Calculated properties

1. bare amorphous InGaZnO4, surface Zn atom (bonded to 3 O, and to F of the adsorbate; 1.7 Å below the adsorbate-free surface's top heavy atom) beside reacted CF2 (split into CF (on Ga and O) and F (on Ga and Zn)), coverage 0.86 per nm²: HSE06 ΔSCF on r2SCAN+rVV10 geometries (remark: its lab check passed, but had no case like this; one small patch, and a learned potential made the glass; its calibration, in a metal, may not carry over; other products may be lower) Zn 2p3/2 XPS peak position on a binding-energy scale zeroed at the adsorbate-free surface's vacuum level and calibrated with one measured line 1027.77 eV
2. Ti(C6H6)2/TiSi(210) (Si termination, lattice parameters b < c < a): rev-vdW-DF2 (remark: this method missed its lab check on binding energies) ΔG of adsorption at 200 °C and a pressure of 10 Pa, harmonic adsorbate model 0.25 eV, ΔG of adsorption at 300 °C and a pressure of 10 Pa, harmonic adsorbate model 0.50 eV, ΔG of adsorption at 400 °C and a pressure of 10 Pa, harmonic adsorbate model 0.75 eV
3. gas-phase reaction Ge(hfac)2 → Ge(hfac) + hfac, hfac: hexafluoroacetylacetonato: PBE0-D3(BJ) (remark: not checked against measurements) bond dissociation enthalpy (BDE) at 298 K 305.6 kJ/mol, ΔS_rxn at 298 K and 1 bar 205 J/(mol K)
4. diamond-cubic Ge in Fd-3m, P on Ge's site next to interstitial H, at the measured lattice, charge 0, C3v symmetry, atom: the defect's H, with 1 Ge as neighbours: r²SCAN (remark: the structure may be metastable in r2SCAN) on-site force constant along the stiffest axis (all other atoms fixed) 11.4 eV/Å², second-largest eigenvalue of the single-atom Hessian (all other atoms frozen) 2.20 eV/Å², lowest eigenvalue of the single-atom Hessian (all other atoms frozen) 2.19 eV/Å², ΔZPE (H − D, harmonic approximation) 60 meV
5. CH3CH2CH3 on the (111) surface of rhodium: r2SCAN+rVV10//rev-vdW-DF2 (remark: the same calculation in rev-vdW-DF2 missed its lab check; the slab's lower magnetic state isn't used) chemisorption or physisorption energy (negative if bound) -0.58 eV, ΔE_f [CH4(g)/H2(g) reference] 0.93 eV
6. m-HfO2 (010) slab in vacuum (P21/c, 6 cation layers), 1 H2O(ads) per side per cell, cell area 26 Å²: PBEsol on r2SCAN+rVV10 geometries (remark: not checked against measurements) energy with respect to the bulk monoclinic (P21/c) phase and isolated H2O at 0 K 170.7 meV per cation
7. gas-phase ion-pair formation e⁻ + SnMe3(vinyl) → SnMe3⁺ + C2H3⁻ + e⁻: CCSD(T)//ωB97X-D3(BJ) (remark: not checked against measurements) minimum energy thermochemically required for the reaction at 0 K 9.06 eV
8. subsurface N interstitial in Pt(111), 2.1 N/nm², most stable site at a depth of 2.15–4.3 Å: rev-vdW-DF2 lowest of the three N normal-mode frequencies in a rigid host 648 1/cm, median of the three nitrogen vibration frequencies in the rigid-lattice approximation 650 1/cm, N vib. freq. (fixed host, max. of 3 modes) 661 1/cm
9. NH2 adlayer on Si-terminated Mo3Si(110), 1.35 nm² of surface per periodic cell: optB88-vdW//rev-vdW-DF2 (remark: not checked against measurements; the surface itself rearranges; at best metastable in rev-vdW-DF2) integral formation energy per adsorbate at 15.5 nm⁻², NH3(g)/H2(g) references -0.09 eV
10. interstitial Mo in Si-rich a-SiN:H (13 at.% H), +2 charge state, Fermi level at the middle of the gap, averaged over supercells using the most stable site in each: PBEsol on r2SCAN geometries (remark: not checked against measurements; the glass is a bond-switching model) solution energy relative to bulk Mo 3.12 eV, E_sol (ref. free Mo atom) -4.00 eV
11. amorphous In-Ga-Zn-O (In:Ga:Zn = 1:1:4), Ga atom (bonded to 4 O; 2.44 Å from the defect) at interstitial H (charge -1; as a hydroxyl; nearest metals Ga at 2.4 Å, Zn at 2.5 Å, Zn at 2.6 Å, Ga at 2.8 Å and Ga at 3.0 Å): HSE06 on r2SCAN geometries (remark: such values missed their lab check; a learned potential made the glass; it may ionize in a larger cell; metals trap two of the electrons, and in HSE06 such forms are almost never as stable as charge +1; the sign means little, as η is near 1) ⁷¹Ga quadrupolar coupling constant C_Q 25.3 MHz
12. Lu-doped monoclinic ZrO2 (P21/c) with Lu on 18.8% of cation sites and charge-compensating vacancies on 4.69% of O sites, unstressed, disorder represented by a single Zr26Lu6O61 quasirandom cell: GGA-PBEsol (remark: not checked against measurements; the monoclinic phase is strongly distorted) shortest axis of the pseudocubic unit cell 5.182 Å, intermediate edge length of the pseudocubic cell 5.189 Å, longest edge of the pseudocubic cell 5.317 Å
13. (2×4) mixed-dimer phase of the bare InP(001) surface, reaction InCH3(g) → InCH3* (adsorption of a growth species), cell cross-section 2.77 nm² parallel to the surface: rev-vdW-DF2//r2SCAN+rVV10 (remark: not checked against measurements; includes a rearrangement of the surface) adsorption energy (negative values indicate binding) -1.37 eV
14. cluster of 6 Cu atoms on Si(111) terminated by a single H on each top Si atom, unreacted with the surface: r2SCAN+rVV10 (remark: this method missed its lab check; a larger cell may hold a lower, longer shape; rests on an intact structure that is metastable against reacting with the surface) energy of the heaped or upright form less the flat-lying form 0.00 eV
15. HMe-amd adsorbed on Sc/Si-terminated ScSi(010) (axes c < a < b), HMe-amd: N,N'-dimethylacetamidine: r2SCAN+rVV10//rev-vdW-DF2 (remark: the same calculation in rev-vdW-DF2 missed its lab check on binding energies; the program warned about an electronic state) ΔG of adsorption at 200 °C and a pressure of 10 Pa, harmonic adsorbate model -0.33 eV, ΔG of adsorption at 300 °C and a pressure of 10 Pa, harmonic adsorbate model -0.04 eV, ΔG of adsorption at 400 °C and a pressure of 10 Pa, harmonic adsorbate model 0.25 eV
16. CO on the (111) surface of molybdenum: optB88-vdW//rev-vdW-DF2 (remark: the same calculation in rev-vdW-DF2 missed its lab check on binding energies) ΔG of adsorption at 200 °C and a pressure of 10 Pa, harmonic adsorbate model -0.75 eV, ΔG of adsorption at 300 °C and a pressure of 10 Pa, harmonic adsorbate model -0.51 eV, ΔG of adsorption at 400 °C and a pressure of 10 Pa, harmonic adsorbate model -0.27 eV
17. Al in place of one Ni atom 2.1 Å below the Al/Ni-terminated NiAl(110) surface: BEEF-vdW on rescaled rev-vdW-DF2 geometries (remark: the same calculation in rev-vdW-DF2 missed its lab check on pure metals) E_f(Al_Ni) vs. solid Al and FM bulk Ni 1.27 eV, energy of segregation from the corresponding site 4.2 Å deep to this site (negative if favorable) -0.39 eV
18. the aqueous reaction Si(OH)(CH3)(OSiH3)2 + HF → CH4 + SiF(OH)(OSiH3)2, undissociated molecules at 1 mol/L in pure water, no explicit solvent: DLPNO-CCSD(T)/CBS//B3LYP-D4 plus ωB97M-V/SMD solvation (remark: checked against only a few measurements; the continuum hydrates HF too weakly) ΔG of reaction (25 °C) -130.2 kJ/mol
19. TiCpNCl2 adsorbed on N/Ti-terminated TiN(100): r2SCAN+rVV10//rev-vdW-DF2 (remark: the same calculation in rev-vdW-DF2 missed its lab check) E_f [Ti(s)/CH4(g)/HCl(g)/NH3(g)/H2(g) references] 0.42 eV
20. β-Si3N4, Li_Si center: DD-RSH-CAM nearest-neighbor Li-N distance (charge state -2) 1.87 Å, off-centre displacement of the Li atom at charge -2 0.09 Å, nearest-neighbor Li-N distance (charge state -3) 1.90 Å, off-centre displacement of the Li atom at charge -3 0.05 Å
21. SiFCH3* dissociation to SiCH3* + F* on Ni-terminated δ-Ni2Si(100) (cell axes ordered b < a < c): rev-vdW-DF2 (remark: not checked against measurements) ΔE of reaction with adsorbates at infinite separation 0.35 eV
22. a free-standing (001) film of 6 cation layers cut from polar orthorhombic (Pca21) ZrO2, polar axis c, at -3% biaxial strain, with 1 × (OH⁻ added on the positive face and H⁺ added on the negative face) per 25 Å² cell: one-shot HSE06 on r2SCAN+rVV10 orbitals and geometries (remark: not checked against measurements; rough, as the bare film leaves this phase) H2O uptake energy of the bare film, normalised to the number of charge pairs placed on its faces (negative if favourable) -0.088 eV
23. monoclinic HfZrO4 in #7, F_O–Si_Hf pair, ordered alloy, ground-state structure in each charge state: HSE (remark: not checked against measurements) minimum eigenvalue of the elastic dipole tensor P(q = -1), electron chemical potential at the VBM (positive for a defect that expands the host) 2.6 eV, intermediate principal value of the elastic dipole tensor (positive = expansive) for charge state -1, Fermi level at the VBM 12.5 eV, highest elastic dipole principal value for the defect with charge -1, Fermi level at the top of the valence band (expansion positive) 16.2 eV
24. all-amorphous HfO2-on-Al2O3 stack, Al atom (bonded to 4 O at 1.81 to 2.04 Å; 1.5 Å from the defect's centre; 1.0 Å into the amorphous Al2O3 from the interface) at an O vacancy (charge 0; 1.0 Å into the amorphous Al2O3 from the interface) in a stack: r2SCAN ΔSCF on HSE06 geometries (remark: atoms' shifts narrowly missed their lab check; one small model of the interface; the frozen core made Al's shifts 12% off in test molecules) defect-induced shift in the Al 2p binding energy of the same atom -0.84 eV
25. (101) face of alpha-cristobalite SiO2 with 2.4 O-bound trimethylsilyl groups and 2.4 OH groups per square nanometre, F atom (bonded to C of the surface; accepting an H bond from O) of reacted XeF2 (split into Xe (with no bond to the surface), F (on Si) and CH3F (with CH3 from the slab, with no bond to the surface)), surface concentration Γ = 0.61 nm⁻²: PBEsol ΔSCF on r2SCAN+rVV10 geometries (remark: not checked against measurements; one of several forms of this termination; other products may be lower) F 1s core-level shift (CLS) from the line of F bound to Xe in gas-phase XeF2 0.21 eV
26. CsCl-type LuRh, relaxed using the r2SCAN functional: PBEsol + Boltzmann transport with a constant mean free path (remark: not checked against measurements) three-axis-averaged transverse orbital Δρ/ρ(0) at Bℓ = 100 T nm (ℓ the mean free path) 3.7 %, three-axis-averaged transverse orbital Δρ/ρ(0) at Bℓ = 1000 T nm (ℓ the mean free path) 68 %, longitudinal Lorentz-force magnetoresistance Δρ/ρ_0 (three-axis mean, B × mean free path = 100 T nm) 0.34 %, longitudinal Lorentz-force magnetoresistance Δρ/ρ_0 (three-axis mean, B × mean free path = 1000 T nm) 3.9 %
27. gaseous dicobalt octacarbonyl (Co2(CO)8), O atom (bonded to C; O-C 1.14 Å; one of 6 alike), single molecule in vacuum: r2SCAN on r2SCAN+rVV10 geometries ground-state Bader charge of O -1.12 e, final-state partial charge on O from Bader analysis, including the charge of the core hole -0.66 e, initial-state ΔBE(O 1s) range across like atoms (max − min) 0.21 eV
28. complex formed between Ru(C6H6) and Si(OH)4 prior to their gas-phase reaction to RuH(OSi(OH)3)(C6H6), triplet; second reactant: a molecular model of a silanol, in a model with no Si-H; surface modeled: silica: r2SCAN-D4//ωB97X-D3(BJ) (ωB97X-V for some structures) (remark: not checked against measurements) enthalpy change from the free reactants at 298 K -83.6 kJ/mol
29. the coincidence interface of Mo(110) with Ru(0001), matched at 15:16 surface cells, rotated by 24.7°, Ru strained by 3% and 0.9%: GGA-PBEsol (remark: the same calculation in r2SCAN missed its lab check; an idealized interface) work of adhesion 5.21 J m-2
30. gas-phase dissociative ionization e⁻ + InMe3(PH3) → InMe3 + PH3⁺ + 2 e⁻: ωB97M-V//ωB97X-D3(BJ) (remark: not checked against measurements) minimum energy thermochemically required for the reaction at 0 K 10.12 eV
31. polar Pca2₁ phase of HfO2 with 12.5 cat.% Gd and compensating vacancies on 3.12% of O sites, (001) film, -2% biaxial strain, Hf28Gd4O62 SQS cell, single domain, axis 1 = long axis, axis 3 ∥ P (fluorite reference): r²SCAN (remark: not checked against measurements; functionals disagree widely) e33 -0.30 C m⁻²
32. wurtzite AlN in P63mc, As on Al's site, charge +2, atom: Al with 4 N at 1.86 to 1.97 Å, 3.2 Å from the defect: r2SCAN ΔSCF (remark: such values missed their lab check, which had only other elements) Al 2p core-level shift (CLS) referenced to the ideal bulk crystal 1.16 eV, initial-state Al 2p binding-energy shift with respect to the pristine crystal 1.15 eV, final-state term of the Al 2p CLS (referenced to the defect-free bulk) 0.01 eV